SiHCl2 adsorbed on Si-terminated IrSi(011) (axes b < a < c) precovered with 2.5 CH2CHCH2 per nm², 1.57 nm² cell; rev-vdW-DF2; shortest Si–Ir bond length between adsorbate and surface 2.29 Å; shortest H–Ir bond length between adsorbate and surface 1.70 Å; longest Cl–Si bond in the adsorbed species 2.11 Å; intramolecular Si–H bond length of the adsorbed species 1.77 Å